Calculated properties

At the PET-OMat-S (machine-learned potential) level, substitutional Cl on the Te site (Cl(Te)) (site 2 of 2) in RhPd₃Te₆ in R3, No. 146 (substitution level 1/18) shows an energy of substitution of -0.2 eV.